Calculated properties

Calculations on Cl at a substitutional site in diamond cubic Si (space group Fd-3m) (overall spin moment 1 μB when the defect charge is +2, 0 μB when it is +1) with r2SCAN + one-dimensional multiphonon theory with HSE06 coupling (remark: the spin is unsure; may be a broken-symmetry spin state; one charge would lose its carrier to a band; such values missed their lab check badly, and real capture can be far faster) yield a hole capture cross-section σ_p at 300 K via direct multiphonon emission, defect charge q = +1 before capture of 1.5e-16 cm².

Calculations on interstitial O in α-quartz SiO2 (space group P3221) (net spin 1 μB at charge -1 and 0 μB at charge -2, in a metastable form at charge -1) with DD-r2SCAN + one-dimensional multiphonon theory with HSE06 coupling (remark: the repulsion is overstated; depends on where the coupling is taken; such values missed their lab check badly, and real capture can be far faster) yield a direct NMP electron capture cross section, 300 K, charge state -1 of 3.4e-24 cm².

With r2SCAN + one-dimensional multiphonon theory with HSE06 coupling, we obtain for Os at the Ga position in monoclinic indium gallium zinc oxide (InGaZnO4) (space group P2/m) (ordered cations, spin moment of 1 μB in the +2 charge state and 0 μB in the +1 charge state) (remark: the spin is unsure; such values missed their lab check badly, and real capture can be far faster) a hole capture cross-section σ_p at 300 K via direct multiphonon emission, defect charge q = +1 before capture of 1.4e-20 cm².

With DD-r2SCAN + one-dimensional multiphonon theory with HSE06 coupling, we obtain for Ir on Hf's site in monoclinic HfO2 (space group P21/c) (net spin 3 μB at charge +2 and 2 μB at charge +1, in a metastable form at charge +1) (remark: the spin is unsure; the carrier changes its orbital on the way; the host also self-traps holes; such values missed their lab check badly, and real capture can be far faster) a hole capture cross-section σ_p at 300 K via direct multiphonon emission, defect charge q = +1 before capture of 4.7e-19 cm².

Calculations on Ag on Ti's site in rutile TiO2 (space group P42/mnm) (net spin 1 μB at charge 0 and 0 μB at charge -1, in a metastable form at charge 0) with r2SCAN + one-dimensional multiphonon theory with HSE06 coupling (remark: the spin is unsure; the carrier changes its orbital on the way; depends on the cell's size; the host also self-traps holes; other routes probably dominate; such values missed their lab check badly, and real capture can be far faster) yield a hole capture cross-section σ_p at 300 K via direct multiphonon emission, defect charge q = -1 before capture of 3.4e-19 cm².

Calculations on Tc at the Ga position in beta-Ga2O3 (space group C2/m) (6-fold O-coordinated Ga site, mean distance 2.00 Å, total magnetic moment 2 μB for q = +2 and 3 μB for q = +1) with HISS + one-dimensional multiphonon theory with HSE06 coupling (remark: the carrier changes its orbital on the way; the host also self-traps holes; from an extrapolated curve; the repulsion is overstated; such values missed their lab check badly, and real capture can be far faster) yield a hole capture cross-section σ_p at 300 K via direct multiphonon emission, defect charge q = +1 before capture of 1.7e-20 cm².

Calculations on Mg at the Si position complexed with a C vacancy in 4H-SiC (on a hexagonal C lattice site and a quasi-cubic Si lattice site, total spin moment 0 μB in the 0 charge state and 1 μB in the -1 charge state) with HISS + one-dimensional multiphonon theory with HSE06 coupling (remark: from an extrapolated curve; such values missed their lab check badly, and real capture can be far faster) yield a direct NMP electron capture cross section, 300 K, charge state 0 of 4.3e-16 cm².

With HSE06 + one-dimensional multiphonon theory, we obtain for Cd at the Si position in zinc-blende SiGe (space group F-43m) (ordered alloy, total magnetic moment 1 μB for q = -1 and 0 μB for q = -2) (remark: from an extrapolated curve; other routes probably dominate; such values missed their lab check badly, and real capture can be far faster) a direct NMP electron capture cross section, 300 K, charge state -1 of 2.3e-20 cm², a direct NMP electron capture cross section, 150 K, charge state -1 of 1.5e-22 cm², a direct NMP electron capture cross section, 450 K, charge state -1 of 2.6e-19 cm², a C_n (300 K, direct multiphonon capture, defect charge q = -1 before capture) of 4.7e-13 cm³/s, a local Arrhenius activation energy of the electron-capture cross-section σ_n at about 300 K, trap charge -1 before capture of 0.17 eV and a hole capture cross-section σ_p at 300 K via direct multiphonon emission, defect charge q = -2 before capture of 1.6e-23 cm².

Calculations on an O vacancy in α-Al2O3 (space group R-3c) (overall spin moment 1 μB when the defect charge is +1, 0 μB when it is 0) with r2SCAN + one-dimensional multiphonon theory with HSE06 coupling (remark: other routes probably dominate; such values missed their lab check badly, and real capture can be far faster) yield a direct NMP electron capture cross section, 300 K, charge state +1 of 1.3e-19 cm² and a hole capture cross-section σ_p at 300 K via direct multiphonon emission, defect charge q = 0 before capture of 1.7e-22 cm².

With HSE06 + one-dimensional multiphonon theory, we obtain for a N interstitial in β-Si3N4 (space group P6_3/m) (overall spin moment 0 μB when the defect charge is +1, 1 μB when it is 0) (remark: other routes probably dominate; such values missed their lab check badly, and real capture can be far faster) a hole capture cross-section σ_p at 300 K via direct multiphonon emission, defect charge q = 0 before capture of 2.7e-17 cm², a hole capture cross-section σ_p at 150 K via direct multiphonon emission, defect charge q = 0 before capture of 3.8e-17 cm², a hole capture cross-section σ_p at 450 K via direct multiphonon emission, defect charge q = 0 before capture of 2.1e-17 cm², a direct multiphonon hole capture coefficient at 300 K for the defect in charge state 0 of 3.1e-10 cm³/s and an activation energy of the hole capture cross section near 300 K for charge state 0 of -0.01 eV.

Calculations on P at the O position in cubic In2O3 (overall spin moment 1 μB when the defect charge is +4, 0 μB when it is +3) with HSE06 + one-dimensional multiphonon theory (remark: it has rearranged away from the named sites; one charge is never the lowest (negative U); one vibration describes it poorly; from an extrapolated curve; near or past the s-wave limit, so it only shows fast capture; such values missed their lab check badly, and real capture can be far faster) yield a direct NMP electron capture cross section, 300 K, charge state +4 of 2e-13 cm², a direct NMP electron capture cross section, 150 K, charge state +4 of 2.8e-13 cm², a direct NMP electron capture cross section, 450 K, charge state +4 of 2.1e-13 cm², a C_n (300 K, direct multiphonon capture, defect charge q = +4 before capture) of 5.1e-06 cm³/s and a local Arrhenius activation energy of the electron-capture cross-section σ_n at about 300 K, trap charge +4 before capture of 0.00 eV.

With r2SCAN + one-dimensional multiphonon theory with HSE06 coupling, we obtain for Te on O's site in monoclinic ZrO2 (space group P21/c) (on the O site with 3 Zr neighbours at a mean 2.09 Å, net spin 1 μB at charge +1 and 0 μB at charge 0) (remark: it has rearranged away from the named sites; one charge is never the lowest (negative U); from an extrapolated curve; other routes probably dominate; such values missed their lab check badly, and real capture can be far faster) a direct NMP electron capture cross section, 300 K, charge state +1 of 9.2e-18 cm².